Simulation summary

crystal & system & functional & remark & Rice-Wang change in the work of separation per solute atom (negative if embrittling) (solute left where the cleavage finds it) [eV] \\
\hline
vanadium at the Σ3 (112)[1-10] symmetric tilt grain boundary in fcc copper & one solute per 0.63 nm² of boundary area & DFT-PBEsol & only its sign in r2SCAN was checked against measurements & 0.30 \\